We ran DFT-LDA on oxygen at the nitrogen position (ON) in a sheet of HfNAt (1 in 8) and found that its calculated widest band gap in the vicinity of the Fermi level is 0.971 eV and its calculated electronic gap between occupied and empty levels is 0.000 eV.
We ran BEEF-vdW on silicon at the indium position (SiIn) (site 2 of 2) in In2Te5(I) (12.5% Si) and found that its calculated widest band gap in the vicinity of the Fermi level is 0.572 eV and its calculated electronic gap between occupied and empty levels is 0.000 eV.
When germanium at the indium position (GeIn) (site 3 of 3) in In3Se2S in C2/m, #12 (1 in 18) is calculated with r2SCAN+D3(BJ), the calculated widest band gap in the vicinity of the Fermi level is 0.784 eV and the calculated electronic gap between occupied and empty levels is 0.000 eV.
We ran PBE0 on MgAg2TiSe4 in I-4 and found that its calculated widest band gap in the vicinity of the Fermi level is 2.742 eV and its calculated electronic gap between occupied and empty levels is 2.742 eV.